First-principles data

crystal; system; functional; remark; energy measured from the phase-separated perovskites 0.5 SrTiO3 + 0.5 SrZrO3 [meV per formula unit]
periodic (111) heterostructure of alternating SrTiO3 and SrZrO3 perovskite layers; alternating 2 and 2 cation planes, zero stress; GGA-PBEsol; not checked against measurements; 85.7